DFT results

In$_2$CdPbBr$_6$ (space group P4mm) by r2SCAN+rVV10 => m$_n$* parallel to the (001) plane 0.29 mₑ, electron effective mass m$_e$* along the c direction 2.4 mₑ
GaZn$_5$Ba$_6$ (space group Cmmm) by DFT-r2SCAN => ρλ along the worst axis 24.6 ×10⁻¹⁶ Ω m²
double perovskite WCa$_3$O$_6$ by DFT-r2SCAN => mean net atomic charge of Ca from Bader analysis 1.60 e, mean net atomic charge of W from Bader analysis 3.15 e, mean net atomic charge of O from Bader analysis -1.32 e
Rb2Sn2Ge2O7 (space group P-3m1) by DFT-r2SCAN => V$_{zz}$ at the Ge nucleus 7.21 ×10²¹ V/m², electric field gradient asymmetry η at the germanium nucleus 0.00, modulus of the germanium nuclear quadrupole coupling e²Qq/h 34.2 MHz, highest Ge NQR frequency 5.70 MHz